Calculations on a free-standing Hf0.5Zr0.5O2 slab (parent phase: polar orthorhombic Pca21, orientation: (101), cation layers: 8) (1 HF adsorbed for every 37 Å² of each face, alternately stacked Hf and Zr planes, polar direction parallel to c) with LDA on r2SCAN+rVV10 geometries (remark: not checked against measurements) yield an energy of the crystal that it was cut from relative to the bulk monoclinic (P21/c) phase of 43.3 meV per cation.
Calculations on the point defect Li(Si) in nickel disilicide (Fm-3m) (chemical potentials bounded by the elemental phases or spontaneous vacancy formation, competing compounds not considered) with optB86b-vdW on r2SCAN geometries (remark: not checked against measurements; may not be converged with the cell's size) yield a solution energy (Ni-rich, Li from bulk Li) of -1.40 eV and a solution energy (Si-rich, Li from bulk Li) of -0.91 eV.
With HSE06-D3(BJ)//r2SCAN+rVV10, we obtain for the etch step (*N)2SiF2 + Cl(g) → (*N)SiClF2 + *N• (Cl• breaking the Si-N back bond, from the Si side; once the site has reacted with 1 HF; the site also has a dative bond to *NH2) on (0001)-oriented β-Si3N4 with a mixed surface termination of F (6.0 per nm²) and NH (6.0 per nm²) (surface area of 1.50 nm² per cell) (remark: not checked against measurements; the gas has taken charge in one state, which semilocal DFT tends to put too low; without the halogen atom's spin-orbit coupling) an adsorption energy before reaction (negative if bound) of -0.11 eV.
With HSE, we obtain for F(O)–N(O) in alpha-alumina (charge +1, spin 1/2, about C1 symmetry, nucleus: O with 4 Al at 1.87 to 1.97 Å, 2.65 Å from the atom with the most spin) a principal ¹⁷O hyperfine value (smallest in size) of -1.26 MHz, a principal ¹⁷O hyperfine value (middle in size) of -1.29 MHz, a principal ¹⁷O hyperfine value (largest in size) of -12.2 MHz and a core-polarization part of the isotropic ¹⁷O hyperfine coupling of 2.64 MHz.